At the PBEsol level, Ir3Co in I4/mmm (+2% uniaxial strain along [001], other dimensions held) shows a density of states within about 0.2 eV of the Fermi energy of 1.224 states/eV per atom, a Fermi velocity averaged over the Fermi surface of 4.228 10⁵ m/s, a spin polarization ratio near the Fermi energy of 0.49 %, a highest spin moment of any atom of 1.108 Bohr magnetons, an element-resolved orbital moment for the most magnetic element of 0.010 Bohr magnetons and an E(ε) − E(0) of 8.805 meV atom⁻¹.
At the rev-vdW-DF2 level, HfZrPtTe6 in P3m1 shows a density of states within about 0.2 eV of the Fermi energy of 0.307 states/eV per atom.
According to HSE06, W3NP in I4/mcm has a density of states within about 0.2 eV of the Fermi energy of 0.333 states/eV per atom.
At the HISS level, Pd3Cu7 in C2/m shows a density of states within about 0.2 eV of the Fermi energy of 0.184 states/eV per atom.
According to r2SCAN+rVV10, AlB4Sb3P2 in Fmm2 has a density of states within about 0.2 eV of the Fermi energy of 0.269 states/eV per atom.
At the MS-B86bl level, Ti5Mo4 in P-3m1 (+1.2% biaxial strain in the (10-10) plane) shows a density of states within about 0.2 eV of the Fermi energy of 1.161 states/eV per atom.
At the HSE06 level, BiHfZr2N4 in P2/m shows a density of states within about 0.2 eV of the Fermi energy of 0.291 states/eV per atom.
According to LDA, Au3In2 in P-3m1 has a density of states within about 0.2 eV of the Fermi energy of 0.264 states/eV per atom.
At the HSE06 level, CrIr7 in Fm-3m ((111) plane strained biaxially by +3%, remaining dimensions unchanged) shows a density of states within about 0.2 eV of the Fermi energy of 0.727 states/eV per atom, a spin polarization ratio near the Fermi energy of 3.80 %, a highest spin moment of any atom of 3.256 Bohr magnetons, an E(ε) − E(0) of 61.78 meV atom⁻¹ and an average of the two in-plane principal stresses (tension taken as positive) of 21.68 GPa.
At the vdW-DF2 level, Ta3Sb4 in I4/mmm (at the lattice parameters of Zr3Sb4) shows a density of states within about 0.2 eV of the Fermi energy of 0.639 states/eV per atom.
According to TM, L12 ScIr3 has a density of states within about 0.2 eV of the Fermi energy of 1.018 states/eV per atom and a Fermi velocity averaged over the Fermi surface of 3.959 10⁵ m/s.
According to PBEsol, Ag2CuIn4 in C2/m (under 2 GPa) has a density of states within about 0.2 eV of the Fermi energy of 0.355 states/eV per atom.